| Compound | Symmetry | System | Theory | Shear modulus [GPa] | Young's modulus [GPa] |
|---|---|---|---|---|---|
| CoGaHf | P-62m, hexagonal | - | r2SCAN | 78 | 200 |
| GaRh2V | Fm-3m, cubic | - | r2SCAN | 68 | 183 |
| half-Heusler BiNiY | - | - | r2SCAN+rVV10 | 57 | 141 |
| Li3NbO4 | Pmn2_1, orthorhombic | - | r2SCAN | 30.5 | 79 |
| EuPdSi | P213 | - | r2SCAN | 22 | 61 |
| Li4BeZnGe2 | R3m | - | r2SCAN | 51.8 | 120 |
| SeZr | P6_3/mmc, hexagonal | spin polarisation off | r2SCAN | 65 | 165 |
| InPtY | P-62m, hexagonal | - | r2SCAN | 33 | 90 |